DFT results

r2SCAN on HSE06 geometries run on 4H-silicon carbide, P atom occupying a Si lattice site adjacent to a vanadium atom occupying a Si lattice site, 4H polytype, charge +1, spin 1/2, on the quasi-cubic site of Si and the quasi-cubic site of Si, about C1 symmetry, nucleus: Si with 4 C at 1.88 to 1.89 Å, 3.06 Å from the atom with the most spin (remark: the isotropic part lacks core polarization) finished: isotropic part of the ²⁹Si hyperfine tensor = -35.5 MHz, ²⁹Si anisotropic HFCC A_aniso (A∥ = A_iso + 2A_aniso) = -1.85 MHz